lead tungsten oxide (PbWO5) [Cm, No. 8] | optB86b-vdW (remark: doubtful: it includes the strain energy of another functional's geometry) | ΔE_f -1.61 eV/atom
zinc ruthenium boride (ZnRu2B2) [P4/mbm, No. 127] | MACE-MPA-0 (machine-learned potential) (remark: doubtful: the cell is unstable against strain in DFT) | bulk modulus 301 GPa
BaAgAuTe2 [Cmme] | GGA-PBEsol | ΔE_f -0.67 eV/atom
thallium rubidium mercury telluride (TlRbHgTe) [F-43m, No. 216] | GGA-PBEsol (remark: without LO-TO splitting) | highest optical phonon frequency at Γ 96 cm⁻¹